First-principles data

compound & case & functional & remark & log10 of the backward rate constant in s⁻¹ (300 °C, per site at unit coverages) \\
\hline
the reaction Ru(CH2CHCHCH2)(PhEt)* → Ru(cyclo[C(CHCH3)CHCHCHCHCH])(CH2CHCHCH2)* + H* on Ru(0001) & PhEt: ethylbenzene & harmonic transition-state theory on r²SCAN+rVV10//rev-vdW-DF2 & the same calculation in rev-vdW-DF2 missed its lab check on barriers; an adsorbate's ring lies on the surface, and has nearly left its metal; the barrier may be far too high, as the path may not begin at the reactant's lowest pose & -3.7 \\